Computed values

[r²SCAN+rVV10] α-cristobalite SiO2(101) with 4.9 single silanols per nm², band of the symmetric Si-C stretch of CH3 bonded to Si (mixed with the motion of the slab's own bonds; symmetric Si-O stretch of O bonded to two Si; one mode per cell) at the reacting site after the step O-H* + SiMe3(OEt) → O-SiMe2(OEt)* + CH4, 1.6 nm² cell (remark: such values missed their lab check in r2SCAN+rVV10; the product may have lower forms; less sure, as it couples to atoms that were held): harmonic frequency = 611 1/cm, harmonic vibrational frequency upon H-to-D isotopic substitution = 561 1/cm